DFT results

1. SnCu2Au2Sb (#107), +2% biaxial (001) strain at constant perpendicular cell length: HSE06 theoretical E_g 0.00 eV
2. Al3NP2 (#44): SevenNet-0+D3(BJ) (machine-learned potential) enthalpy of formation -0.71 eV/atom
3. Al2Ga2PSb3 (#160): PET-MAD-S 1.6 (machine-learned potential) incompressibility 54 GPa
4. YZn3 (#221): rev-vdW-DF2 DOS within ~0.2 eV of E_F 0.816 states/eV per atom, avg. Fermi velocity v_F 4.969 10⁵ m/s